Relaxed structures from a DFT study of N on As's site at the perfect screw dislocation in GaAs (F-43m)

They can include metastable forms and reference structures, such as a clean host or a free molecule. Learned potentials proposed many of the starting structures, and made any amorphous part.

The defect in the dipole's cell (As287Ga288N, charge +1), relaxed in r2SCAN:
576
Lattice="21.2493 -19.6576 2.0034 20.655 19.6576 -2.0062 0 0 16.0337" pbc="T T T"
Ga 30.108 10.232 -0.975
As 13.83 9.373 -0.777
As 27.776 9.466 -0.755
Ga 13.83 6.913 -0.691
As 25.462 6.187 -0.553
Ga 16.147 10.193 -0.613
Ga 23.122 10.264 -0.572
As 16.144 12.649 -0.59
Ga 25.431 13.559 -0.604
As 18.509 6.126 -0.507
Ga 20.818 6.967 -0.487
As 20.809 9.423 -0.537
As 23.115 12.721 -0.517
Ga 18.454 13.483 -0.492
Ga 18.538 3.673 -0.354
As 18.429 15.937 -0.354
Ga 20.73 16.787 -0.315
As 20.636 19.237 -0.062
Ga 16.433 0.382 -0.039
Ga 23.217 0.438 -0.021
Ga 40.68 0.398 -0.01
Ga 5.787 0.486 0.106
As 25.693 -3.663 0.408
Ga 14.124 -2.954 0.386
Ga 30.311 0.299 0.409
As 5.684 2.926 0.382
Ga 35.907 3.551 0.43
Ga 27.993 -2.812 0.499
As 33.595 2.642 0.605
Ga 8 3.701 0.619
As 11.854 -3.881 0.692
As 8.005 6.168 0.732
As 30.416 -6.92 0.839
Ga 11.812 -6.298 0.771
Ga 31.287 6.944 0.894
As 10.333 9.41 0.976
As 31.291 9.404 0.976
As 9.46 -6.969 1.114
Ga 10.325 6.948 1.059
Ga 32.72 -6.098 1.172
As 32.716 -3.624 1.236
Ga 28.989 3.754 1.242
As 28.954 6.197 1.195
Ga 12.664 10.184 1.192
As 12.725 2.789 1.33
Ga 26.613 10.289 1.286
As 15.012 6.098 1.359
As 17.32 9.384 1.408
As 24.294 9.461 1.419
As 26.615 12.748 1.356
Ga 14.983 13.447 1.413
Ga 7.043 -2.766 1.52
Ga 15.027 3.64 1.518
As 21.987 6.161 1.529
Ga 17.326 6.928 1.469
Ga 24.297 7.005 1.454
Ga 19.632 10.221 1.465
As 19.624 12.676 1.506
Ga 21.933 13.518 1.508
As 4.742 -3.638 1.573
Ga 35.037 -2.916 1.585
As 26.678 2.9 1.59
As 10.715 -0.566 1.662
As 19.709 2.854 1.691
Ga 22.009 3.706 1.678
As 21.899 15.971 1.661
As 34.904 -0.472 1.873
Ga 12.949 0.373 1.921
Ga 26.684 0.436 1.934
As 17.503 -0.449 2.038
As 24.397 -0.393 2.002
Ga 2.265 0.438 1.986
Ga 19.795 0.407 1.994
Ga 37.214 0.368 1.982
As 6.96 -0.33 2.087
As 19.99 -16.811 2.282
Ga 22.296 -15.957 2.3
As 22.2 -3.69 2.301
Ga 17.571 -2.903 2.284
Ga 24.501 -2.837 2.346
As 22.276 -13.502 2.442
As 19.921 -6.992 2.447
As 15.27 -3.751 2.408
As 37.162 2.808 2.372
Ga 4.526 3.73 2.402
Ga 17.602 -12.768 2.489
Ga 24.589 -12.662 2.517
As 17.61 -10.301 2.543
As 24.591 -10.203 2.549
Ga 19.925 -9.454 2.494
Ga 15.279 -6.207 2.542
Ga 22.233 -6.147 2.452
As 15.284 -13.624 2.589
As 26.915 -6.903 2.611
As 29.28 -3.62 2.618
Ga 10.613 -2.913 2.612
Ga 26.905 -9.359 2.683
As 9.172 3.015 2.721
Ga 32.474 3.635 2.705
Ga 12.965 -9.483 2.755
As 12.969 -7.031 2.771
Ga 29.245 -6.086 2.787
As 32.476 6.101 2.829
Ga 30.056 0.604 2.939
Ga 30.115 10.248 3.029
Ga 9.075 0.61 3.067
As 11.518 6.112 3.132
As 33.921 -7.024 3.166
Ga 8.29 -6.097 3.183
Ga 11.52 3.645 3.229
Ga 27.787 7.005 3.239
As 13.834 9.369 3.244
Ga 31.61 -2.921 3.306
As 30.132 3.011 3.252
Ga 13.839 6.914 3.326
As 27.786 9.461 3.252
As 8.314 -3.626 3.357
As 25.471 6.19 3.447
Ga 16.152 10.185 3.4
Ga 23.116 10.26 3.436
As 16.152 12.638 3.427
Ga 25.424 13.551 3.402
As 18.498 6.119 3.502
Ga 20.809 6.963 3.521
As 20.802 9.419 3.472
As 23.108 12.715 3.491
Ga 18.46 13.481 3.521
As 36.238 -3.761 3.551
Ga 3.545 -2.833 3.635
As 16.213 2.82 3.589
Ga 25.494 3.736 3.565
Ga 38.53 -2.907 3.679
As 23.192 2.892 3.697
Ga 18.523 3.663 3.655
As 18.441 15.935 3.666
Ga 20.737 16.79 3.703
As 38.462 -0.455 3.924
As 3.383 -0.393 3.972
As 20.986 -0.418 4.012
As 27.947 -0.328 3.953
Ga 33.958 0.347 4.02
Ga 16.265 0.38 3.98
Ga 23.27 0.443 3.979
Ga 40.749 0.401 3.985
As 20.654 19.24 3.973
As 13.939 -0.477 4.075
Ga 5.651 0.441 4.063
As 23.471 -16.771 4.28
Ga 18.814 -16.001 4.317
As 18.742 -3.723 4.301
Ga 21.042 -2.871 4.276
As 31.728 -0.59 4.275
Ga 18.763 -6.18 4.445
As 25.705 -3.639 4.402
Ga 14.08 -2.924 4.394
As 5.704 2.908 4.39
Ga 35.999 3.632 4.44
As 18.796 -13.544 4.471
As 25.756 -13.473 4.527
Ga 21.107 -12.699 4.455
As 21.102 -10.241 4.5
Ga 23.417 -9.4 4.537
As 16.455 -7.021 4.53
As 23.413 -6.94 4.48
Ga 28.011 -2.773 4.461
Ga 14.142 -12.767 4.634
Ga 16.457 -9.479 4.563
Ga 25.729 -6.101 4.57
As 33.701 2.773 4.595
Ga 28.07 -12.654 4.699
As 14.146 -10.313 4.709
As 28.074 -10.201 4.707
As 11.746 -3.661 4.679
Ga 7.992 3.834 4.679
As 30.414 -6.97 4.847
Ga 11.761 -6.147 4.771
As 7.982 6.255 4.756
Ga 30.401 -9.424 4.933
Ga 31.296 6.949 4.892
As 10.336 9.411 4.99
As 31.292 9.407 4.979
As 9.452 -6.946 5.13
Ga 10.327 6.956 5.068
Ga 32.772 -6.311 5.174
As 32.821 -3.897 5.232
As 28.959 6.214 5.225
Ga 12.672 10.158 5.232
Ga 28.938 3.773 5.282
Ga 26.608 10.279 5.289
As 12.717 2.741 5.372
As 15.003 6.086 5.382
As 17.318 9.377 5.424
As 24.291 9.453 5.424
As 26.602 12.734 5.366
Ga 14.99 13.432 5.43
Ga 7.058 -2.807 5.497
Ga 15.022 3.619 5.543
As 21.986 6.16 5.532
Ga 17.321 6.92 5.483
Ga 24.296 6.998 5.456
Ga 19.632 10.22 5.477
As 19.626 12.677 5.522
Ga 21.937 13.522 5.521
As 4.743 -3.652 5.578
Ga 35.09 -2.966 5.566
As 26.65 2.936 5.6
Ga 9.034 0.559 5.675
As 19.711 2.854 5.691
Ga 22.012 3.706 5.674
As 21.909 15.979 5.676
As 35.165 -0.513 5.92
Ga 26.738 0.496 5.897
As 17.513 -0.454 5.98
As 6.823 -0.386 6.021
As 24.45 -0.381 6.02
Ga 2.287 0.44 6.036
Ga 19.8 0.405 5.962
Ga 37.403 0.371 5.999
Ga 12.849 0.334 6.138
As 20.002 -16.809 6.285
Ga 22.303 -15.96 6.304
As 22.218 -3.677 6.314
Ga 17.566 -2.904 6.278
As 22.282 -13.504 6.449
As 15.267 -3.756 6.389
Ga 24.526 -2.831 6.354
As 37.202 2.806 6.377
Ga 4.526 3.731 6.385
Ga 17.632 -12.733 6.5
Ga 24.592 -12.664 6.526
Ga 19.938 -9.436 6.506
As 19.931 -6.977 6.46
Ga 15.281 -6.211 6.536
Ga 22.242 -6.136 6.463
As 15.32 -13.568 6.604
As 17.625 -10.275 6.557
As 24.585 -10.208 6.556
As 26.9 -6.932 6.611
As 29.223 -3.668 6.595
Ga 12.966 -9.479 6.729
Ga 26.904 -9.39 6.683
As 12.963 -7.024 6.719
As 9.165 2.874 6.656
Ga 32.527 3.648 6.714
Ga 29.224 -6.13 6.784
Ga 10.61 -3.013 6.825
As 31.776 -0.663 6.806
As 32.472 6.109 6.836
Ga 30.109 10.235 7.039
Ga 31.572 -3.092 7.128
As 10.694 -0.586 7.084
As 11.501 6.111 7.141
As 33.933 -7.062 7.226
Ga 8.268 -6.107 7.202
Ga 11.473 3.647 7.207
As 30.15 2.998 7.272
Ga 13.829 6.908 7.347
Ga 27.773 7.02 7.258
As 13.828 9.366 7.282
As 27.778 9.465 7.263
As 8.271 -3.649 7.397
Ga 16.149 10.181 7.416
Ga 23.123 10.262 7.445
As 16.146 12.634 7.449
Ga 25.432 13.556 7.415
As 18.509 6.127 7.512
As 25.463 6.193 7.459
Ga 20.819 6.967 7.529
As 20.809 9.422 7.482
As 23.115 12.719 7.502
Ga 18.455 13.478 7.537
As 36.238 -3.775 7.572
Ga 3.558 -2.823 7.644
Ga 29.915 0.632 7.559
As 16.241 2.822 7.605
Ga 25.468 3.744 7.594
Ga 38.531 -2.916 7.696
As 23.175 2.89 7.704
Ga 18.54 3.674 7.663
As 18.431 15.932 7.687
Ga 20.73 16.787 7.715
Ga 33.88 0.326 7.881
As 38.5 -0.467 7.983
As 3.475 -0.379 8.005
As 20.955 -0.415 8.014
As 27.824 -0.404 8.049
Ga 16.434 0.385 7.979
Ga 23.252 0.442 7.979
Ga 40.763 0.402 8.019
As 20.638 19.236 7.999
As 14.191 -0.5 8.06
Ga 5.781 0.486 8.129
As 23.471 -16.767 8.294
Ga 18.842 -15.99 8.33
As 18.732 -3.714 8.307
Ga 21.037 -2.867 8.281
As 25.712 -3.65 8.414
Ga 14.124 -2.952 8.403
As 5.682 2.927 8.402
Ga 35.992 3.6 8.438
As 18.809 -13.537 8.479
As 25.759 -13.471 8.539
Ga 21.118 -12.695 8.463
As 21.109 -10.238 8.508
Ga 23.422 -9.4 8.548
As 16.445 -7.01 8.541
As 23.415 -6.942 8.49
Ga 18.757 -6.172 8.454
Ga 28.045 -2.861 8.529
Ga 14.145 -12.743 8.646
Ga 16.452 -9.469 8.575
Ga 25.73 -6.112 8.577
As 33.677 2.731 8.604
Ga 7.998 3.704 8.639
Ga 28.066 -12.632 8.743
As 14.13 -10.281 8.718
As 28.071 -10.184 8.732
As 11.854 -3.88 8.71
Ga 11.813 -6.296 8.788
As 8.005 6.172 8.753
Ga 30.402 -9.413 8.945
As 30.404 -6.954 8.855
Ga 31.295 6.948 8.911
As 10.328 9.419 9.003
As 31.29 9.406 8.991
As 9.461 -6.967 9.131
Ga 10.324 6.955 9.082
Ga 32.741 -6.217 9.17
As 32.742 -3.778 9.211
As 28.953 6.218 9.232
Ga 12.648 10.221 9.244
As 12.725 2.79 9.349
Ga 28.914 3.786 9.328
Ga 26.616 10.28 9.308
As 15.013 6.099 9.391
As 17.321 9.383 9.437
As 24.296 9.457 9.436
As 26.617 12.741 9.375
Ga 14.968 13.456 9.436
Ga 7.041 -2.766 9.539
Ga 15.027 3.64 9.541
As 21.989 6.158 9.545
Ga 17.328 6.927 9.492
Ga 24.298 7.002 9.474
Ga 19.634 10.219 9.486
As 19.624 12.674 9.533
Ga 21.933 13.516 9.53
As 4.741 -3.64 9.594
Ga 35.048 -2.942 9.551
As 26.632 2.933 9.615
As 10.714 -0.565 9.679
As 19.714 2.852 9.706
Ga 22.013 3.704 9.695
As 21.898 15.969 9.688
As 35.012 -0.501 9.893
Ga 12.947 0.374 9.938
As 24.399 -0.394 10.033
Ga 2.266 0.439 10.026
Ga 19.807 0.405 10.006
Ga 37.294 0.354 9.988
Ga 26.657 0.503 9.989
As 17.512 -0.449 10.05
As 6.957 -0.329 10.108
As 20.011 -16.807 10.303
Ga 22.31 -15.951 10.32
As 22.215 -3.683 10.318
Ga 17.574 -2.903 10.3
As 15.272 -3.75 10.424
Ga 24.525 -2.844 10.368
As 37.176 2.796 10.391
Ga 4.528 3.737 10.424
As 22.283 -13.496 10.462
Ga 17.626 -12.744 10.507
Ga 24.593 -12.659 10.535
Ga 19.936 -9.442 10.512
As 19.929 -6.983 10.465
Ga 22.241 -6.141 10.472
As 15.311 -13.59 10.603
As 17.622 -10.284 10.561
As 24.591 -10.201 10.568
As 26.905 -6.905 10.627
Ga 15.281 -6.206 10.559
As 29.244 -3.636 10.642
Ga 10.613 -2.912 10.63
Ga 26.902 -9.359 10.698
As 31.715 -0.462 10.72
As 9.173 3.019 10.739
Ga 32.485 3.631 10.75
Ga 12.967 -9.481 10.773
As 12.97 -7.03 10.789
Ga 29.232 -6.1 10.799
As 32.466 6.095 10.846
Ga 31.562 -2.855 11.13
Ga 9.075 0.613 11.084
Ga 30.114 10.242 11.051
As 33.887 -6.973 11.244
Ga 8.291 -6.1 11.2
Ga 11.521 3.65 11.248
As 11.519 6.119 11.152
As 30.114 3.018 11.305
Ga 27.788 6.993 11.296
As 13.826 9.395 11.277
As 27.787 9.452 11.28
As 8.315 -3.628 11.374
Ga 13.835 6.932 11.351
Ga 16.148 10.201 11.421
Ga 25.427 13.549 11.418
As 18.502 6.115 11.52
As 25.467 6.191 11.475
Ga 20.812 6.96 11.539
As 20.806 9.415 11.489
Ga 23.119 10.256 11.455
As 16.138 12.655 11.453
As 23.112 12.711 11.507
Ga 18.449 13.486 11.541
As 36.197 -3.753 11.569
Ga 29.89 0.645 11.618
As 16.217 2.814 11.605
Ga 25.478 3.743 11.634
Ga 38.495 -2.905 11.704
Ga 3.543 -2.833 11.657
As 23.184 2.887 11.721
Ga 18.527 3.659 11.673
As 18.417 15.94 11.688
Ga 20.718 16.789 11.722
Ga 33.719 0.345 11.91
As 38.397 -0.459 12.002
As 3.385 -0.393 12.004
As 20.985 -0.422 12.03
Ga 16.268 0.375 11.993
Ga 23.269 0.44 12.019
Ga 40.701 0.396 12.039
As 20.63 19.238 12.006
As 13.94 -0.479 12.09
As 27.788 -0.382 12.07
Ga 5.652 0.443 12.088
As 23.474 -16.768 12.305
Ga 18.821 -16 12.338
As 18.743 -3.725 12.317
Ga 21.045 -2.874 12.293
As 25.71 -3.642 12.435
Ga 14.079 -2.926 12.41
As 5.707 2.913 12.41
As 18.8 -13.543 12.49
As 25.761 -13.464 12.547
Ga 21.111 -12.697 12.475
As 21.106 -10.239 12.519
As 16.454 -7.024 12.548
As 23.416 -6.939 12.502
Ga 18.763 -6.182 12.463
Ga 35.957 3.601 12.452
Ga 16.455 -9.481 12.582
Ga 23.42 -9.398 12.558
Ga 25.732 -6.1 12.597
Ga 28.037 -2.827 12.562
As 33.648 2.747 12.643
Ga 14.142 -12.774 12.653
Ga 28.074 -12.637 12.719
As 14.143 -10.319 12.727
As 28.079 -10.18 12.725
As 11.746 -3.663 12.696
Ga 7.995 3.842 12.696
Ga 11.761 -6.15 12.789
As 7.987 6.266 12.774
As 30.404 -6.921 12.867
Ga 31.284 6.932 12.929
Ga 30.403 -9.386 12.955
As 10.335 9.436 13.004
As 31.288 9.394 12.999
As 9.452 -6.951 13.147
Ga 10.331 6.974 13.084
Ga 32.7 -6.079 13.202
Ga 12.649 10.247 13.236
As 32.663 -3.6 13.268
As 28.961 6.164 13.273
Ga 26.607 10.282 13.31
As 12.719 2.739 13.386
Ga 28.956 3.705 13.434
As 15.009 6.081 13.39
As 17.32 9.38 13.436
As 24.291 9.452 13.444
As 26.603 12.736 13.383
Ga 14.964 13.485 13.442
Ga 7.061 -2.808 13.512
Ga 17.323 6.921 13.498
Ga 24.294 6.998 13.486
Ga 19.634 10.22 13.491
As 19.627 12.677 13.533
Ga 21.939 13.52 13.533
As 4.747 -3.655 13.593
Ga 35.005 -2.92 13.554
As 26.64 2.918 13.648
Ga 15.025 3.615 13.556
As 21.985 6.157 13.552
Ga 9.041 0.561 13.689
As 19.71 2.851 13.71
Ga 22.01 3.704 13.703
As 21.91 15.977 13.684
As 34.838 -0.499 13.927
As 17.509 -0.459 13.995
As 6.832 -0.386 14.038
Ga 19.793 0.401 13.978
Ga 37.156 0.354 14.025
As 24.421 -0.386 14.071
Ga 2.27 0.44 14.06
Ga 26.707 0.486 14.061
Ga 12.852 0.333 14.153
As 19.99 -16.811 14.313
Ga 22.296 -15.96 14.327
As 22.21 -3.684 14.334
Ga 17.564 -2.909 14.294
As 15.264 -3.761 14.404
Ga 24.516 -2.836 14.384
As 37.142 2.793 14.404
Ga 4.525 3.734 14.403
As 22.284 -13.5 14.469
Ga 17.616 -12.748 14.516
Ga 24.598 -12.651 14.545
Ga 19.931 -9.444 14.524
As 19.925 -6.985 14.479
Ga 22.237 -6.143 14.483
As 15.303 -13.592 14.62
As 17.617 -10.287 14.574
As 24.601 -10.19 14.576
As 26.939 -6.881 14.636
Ga 15.277 -6.217 14.554
Ga 12.961 -9.489 14.749
Ga 26.923 -9.35 14.703
As 12.96 -7.032 14.736
As 29.316 -3.529 14.661
As 9.168 2.876 14.67
Ga 29.269 -6.02 14.811
Ga 10.611 -3.013 14.841
Ga 32.404 3.613 14.797
As 32.459 6.082 14.865
As 10.697 -0.587 15.1
As 11.504 6.113 15.15
As 33.886 -6.943 15.228
Ga 8.27 -6.109 15.219
Ga 11.476 3.649 15.22
Ga 31.607 -2.493 15.254
As 30.157 2.704 15.325
Ga 27.772 7.021 15.28
As 8.273 -3.651 15.412
As 36.179 -3.723 15.578
As 16.241 2.818 15.619
Ga 25.475 3.734 15.649
Ga 38.484 -2.904 15.708
Ga 3.558 -2.824 15.655
N 31.747 -0.647 15.659
As 23.173 2.888 15.73
As 38.382 -0.456 15.979
As 3.483 -0.38 16.012
As 20.929 -0.42 16.035
Ga 33.45 0.131 15.96
As 14.191 -0.502 16.076
As 27.94 -0.387 16.056
As 23.468 -16.766 16.313
Ga 18.798 -16.011 16.349
As 18.723 -3.721 16.324
Ga 21.025 -2.871 16.299
As 18.789 -13.554 16.496
Ga 21.102 -12.707 16.479
As 21.102 -10.249 16.525
As 23.412 -6.95 16.508
Ga 18.749 -6.179 16.472
As 25.762 -13.466 16.557
Ga 16.442 -9.48 16.592
Ga 23.416 -9.406 16.564
As 16.439 -7.019 16.558
Ga 25.727 -6.115 16.598
Ga 14.125 -12.766 16.666
As 14.123 -10.298 16.736
As 28.079 -10.169 16.749
Ga 28.069 -12.621 16.76
Ga 30.408 -9.387 16.961
